DFT results

VI2 (Pnnm) by r²SCAN+U+rVV10 -> density 5.34 g/cm³; vs measured: VI2 (P-3m1): density 5.25 g/cm³ (X-ray density)
YLaS2 (R-3m, no. 166) by GGA-PBE -> density 5.23 g/cm³, energy relative to the most stable decomposition products -5 meV per atom, cohesion energy 5.74 eV/atom, N(EF) 0.52 per eV per atom
Na2Tl4C3O9 (Cm, no. 8) by r²SCAN -> density 5.79 g/cm³, energy relative to the most stable decomposition products 36 meV per atom, cohesion energy 4.68 eV/atom
Sr2FeInO5 (Pnma) by r²SCAN+U -> density 5.32 g/cm³, energy relative to the most stable decomposition products 26 meV per atom
CrLi10Si3O14 (P1, no. 1) by r²SCAN -> density 2.54 g/cm³, energy relative to the most stable decomposition products 6 meV per atom, cohesion energy 5.13 eV/atom
MoZnTeO6 (P2_12_12, no. 18) by GGA-PBE -> density 4.97 g/cm³, energy relative to the most stable decomposition products 17 meV per atom, cohesion energy 4.71 eV/atom; vs measured: density 5.3 g/cm³ (orthorhombic, directly measured, not from cell)
Pb2AuReO6 (P-1) by r²SCAN -> density 7.91 g/cm³, energy relative to the most stable decomposition products 23 meV per atom, cohesion energy 4.71 eV/atom
MnPbF4 (Cmc2_1, no. 36) by GGA-PBE -> density 5.96 g/cm³, energy relative to the most stable decomposition products 16 meV per atom, cohesion energy 4.25 eV/atom
Ru3ThNdSi3 (P4/nmm, no. 129) by r²SCAN -> density 8.60 g/cm³, energy relative to the most stable decomposition products -1 meV per atom, N(EF) 0.50 per eV per atom
AlCoH6 (R-3, no. 148) by r²SCAN -> density 2.80 g/cm³, cohesion energy 2.72 eV/atom
Ti2LaLiO6 (Pmma, no. 51) by r²SCAN -> density 4.97 g/cm³, cohesion energy 6.51 eV/atom
BaO (baria) (Cmcm, no. 63) by r²SCAN -> density 5.78 g/cm³, energy relative to the most stable decomposition products 28 meV per atom, cohesion energy 5.17 eV/atom; vs measured: BaO (Fm-3m): density 5.992 g/cm³, cohesive energy 984 kJ/mol (heats of formation)
RbTaF6 (rubidium hexafluorotantalate(V)) (R-3, no. 148) by r²SCAN+rVV10 -> density 5.13 g/cm³, energy relative to the most stable decomposition products -60 meV per atom, cohesion energy 5.36 eV/atom
TlY (P4/mmm, no. 123), no spin by r²SCAN -> density 9.06 g/cm³, cohesion energy 3.56 eV/atom, N(EF) 0.691 per eV per atom
TiSiO4 (titanium orthosilicate) (I4_1/amd, no. 141), no spin by GGA-PBE -> density 3.90 g/cm³, cohesion energy 6.49 eV/atom
TiYSi (Pnma, no. 62) by GGA-PBE -> density 4.45 g/cm³, energy relative to the most stable decomposition products 63 meV per atom, cohesion energy 5.29 eV/atom, N(EF) 1.01 per eV per atom
ZnEuSi (P6_3/mmc, no. 194) by r²SCAN -> density 6.18 g/cm³, energy relative to the most stable decomposition products -53 meV per atom, cohesion energy 3.35 eV/atom, N(EF) 0.65 per eV per atom
InVO4 (indium orthovanadate) (Cmcm, no. 63) by r²SCAN -> density 4.69 g/cm³, energy relative to the most stable decomposition products -44 meV per atom, cohesion energy 5.33 eV/atom; vs measured: InVO4 (phase not stated): density 4.61 g/cm³ (crystalline phase)
tetragonal RbCrF3 perovskite (I4/mcm) by r²SCAN -> density 4.23 g/cm³, cohesion energy 4.26 eV/atom
Zn4NaAs3 (R-3m, no. 166) by r²SCAN+rVV10 -> density 5.33 g/cm³, energy relative to the most stable decomposition products -15 meV per atom, cohesion energy 2.47 eV/atom
NiZrH3 (Cmcm, no. 63) by r²SCAN -> density 6.45 g/cm³, energy relative to the most stable decomposition products -102 meV per atom, cohesion energy 3.95 eV/atom, N(EF) 0.25 per eV per atom
AlRb3O3 (C2/m, no. 12) by GGA-PBE -> density 3.86 g/cm³, energy relative to the most stable decomposition products -67 meV per atom, cohesion energy 4.04 eV/atom
ScFe3O6 (Pna2_1, no. 33) by r²SCAN -> density 4.65 g/cm³, cohesion energy 5.68 eV/atom
MnKSb (P4/nmm, no. 129) by GGA-PBE -> density 4.08 g/cm³, energy relative to the most stable decomposition products 58 meV per atom, cohesion energy 2.73 eV/atom